At the B3LYP-D4/C-PCM level, the third TS of H2F3⁻-induced Si–N bond scission in aqueous Si(NHSiH3)2(NH2)-NHSiH3 (a molecular model of silicon nitride) (3 further explicit waters, etchant at 1 mol/L, associative path; at this point: Si-N breaks) shows an interatomic distance r(Si-N) for the bond to the departing group of 2.710 Å and a magnitude of the imaginary frequency ν‡ of 73 cm⁻¹. According to B3LYP-D4/C-PCM, the second Si–N cleavage intermediate of Si(NHSiH3)2(NH2)-NHSiH3 (SiN_x cluster model) in water with H2PO4⁻ as the attacking species (3 further explicit waters, etchant at 1 mol/L, associative path; at this point: adduct) has an interatomic distance r(Si-N) for the bond to the departing group of 2.016 Å, an interatomic distance between Si and O in the new bond of 1.654 Å and an angle subtended at the central atom by the added group and the leaving group of 86 degrees. At the B3LYP-D4/C-PCM level, the second transition state in the aqueous cleavage of the Si-N bond of Si(NH2)2-NH in the ring Si(NH2)2NH(SiH2NH)3 (a cluster model of silicon nitride) by water (3 further explicit waters, in pure water, associative path; at this point: H transfer) shows an interatomic distance r(Si-N) for the bond to the departing group of 1.926 Å and a magnitude of the imaginary frequency ν‡ of 988 cm⁻¹. At the B3LYP-D4/C-PCM level, intermediate 2 of the SiF3-N(CH3)SiH3 + HF2⁻ reaction in water (Si–N scission, cluster model of SiCN) (3 further explicit waters, etchant at 1 mol/L, associative path; at this point: adduct) shows an interatomic distance r(Si-N) for the bond to the departing group of 1.929 Å. At the B3LYP-D4/C-PCM level, the third saddle point on the path by which HF cleaves the Si–N bond of the silicon nitride model compound Si(NH2)2(OH)-NHSiH3 in water (1 further explicit water, etchant at 1 mol/L, associative path; at this point: Si-N breaks) shows an interatomic distance r(Si-N) for the bond to the departing group of 2.628 Å and a magnitude of the imaginary frequency ν‡ of 118 cm⁻¹.